We ran vdW-DF-cx on GeSb4Se7 [P-3m1] and found that its elongation of the equilibrium shape is 1, its flatness of the equilibrium shape is 2.3, its share of the equilibrium shape on its main form of face is 42 %, its mean surface energy of the equilibrium shape is 0.32 J/m², its formation energy of a 5 nm particle is -0.184 eV per atom and its sphericity of the equilibrium shape is 0.83.

We ran r2SCAN+D4 on Sb16Te3 [R-3m] and found that its elongation of the equilibrium shape is 1, its flatness of the equilibrium shape is 2.29, its share of the equilibrium shape on its main form of face is 50 %, its mean surface energy of the equilibrium shape is 0.31 J/m², its formation energy of a 5 nm particle is 0.062 eV per atom and its sphericity of the equilibrium shape is 0.79.